First-principles data

At the r²SCAN shifted to the HSE06 gap with spin–orbit coupling level, K₆BaI₈ in Fm3̄m, no. 225 shows a long-wavelength refractive index of 1.74, an electronic contribution to the dielectric constant of 3.02, an index of refraction at 589 nm of 1.78, a constringence of 25, a photon energy at which the direct absorption coefficient reaches 1 μm⁻¹ of 4.81 eV and a computed absorption onset relative to the band gap of 0.02 eV.
According to r²SCAN+rVV10, C₄H₆N₄ in C2/c, no. 15 has an elastic stiffness C46 of 2.2 GPa.
According to r2SCAN meta-GGA, MgCu₂Ag in Pmmn, no. 59 has a g(EF) of 0.27 per eV per atom.
According to r2SCAN meta-GGA, Y₃CoAlS₇ in P6₃, no. 173 has a band gap pressure coefficient of -50.8 meV/GPa, a computed band gap volume deformation potential of 3.35 eV, a computed change in the smallest direct energy gap per unit volumetric strain of 3.27 eV, a logarithmic volume derivative of the magnetic moment of -0.02 and a bulk modulus (K) of 65.9 GPa.
According to r2SCAN meta-GGA, BaAg8In4 in I4/mmm has a width of the hyperbolic frequency range of 0.00 eV and a mean interband ε″ (800–2500 nm) of 35.
At the r²SCAN+U level, Mn3O4 in I41/a shows a largest on-site spin moment (sphere-integrated) of 4.04 Bohr magnetons and an energy of the lowest competing magnetic order relative to the lowest altermagnetic order of -3.5 meV per magnetic atom. In the lab, Mn3O4 (hausmannite, I41/amd) shows an ordered moment of 3.05 μB (for Mn, 29 K, octahedral B site).
According to r2SCAN meta-GGA, TbVB₄ in Pbam, no. 55 has a shear modulus μ of 203 GPa, a tensile modulus of 464 GPa, a Poisson ratio of 0.14, a crystallographic density Dx of 6.97 g/cm³, a bulk modulus (K) of 214 GPa and an AU of 0.18.
At the r²SCAN with spin–orbit coupling level, Ni₃VSe₂S₂ in Cmm2, no. 35 shows a magnetic anisotropy energy density of 0.16 MJ/m³, an E_MAE of 0.051 meV per magnetic atom, a μ₀H_a of 1.8 T, a magnetic hardness parameter √(K/(μ₀M_s²)) of 2.01, a theoretical (BH)_max of 10 kJ/m³ and a spin magnetisation of 0.22 T.